Simulation summary

r²SCAN+rVV10 predicts that a random alloy of CuAlTe1.5Se0.5 [I-42d] has a mean nearest neighbour distances (Cu–Te) of 2.56 Å, a mean nearest neighbour distances (Cu–Se) of 2.44 Å, a mean nearest neighbour distances (Al–Te) of 2.62 Å and a mean nearest neighbour distances (Al–Se) of 2.44 Å.
r2SCAN predicts that the (100) facet of B2 ScAl (Al termination above Sc and, on the other side, Sc termination above Al) has a mean surface energy of 1.61 J/m² and a mean tensile surface stress averaged over directions of 1.4 N/m.